Simulation summary

When O-adsorbed InP(110) (θ = 0.7 O/nm², initially adsorbate-free surface) (A = 1.47 nm² per surface cell) is calculated with r²SCAN+rVV10 (remark: from a provisional projection; this coverage is unstable against its neighbours, or a lower structure was missed), the mean O-P ICOHP for added oxygen bonded to 1 P is -11.79 eV and the ⟨ICOBI⟩(O–P), added O, CN_P = 1 is 1.18.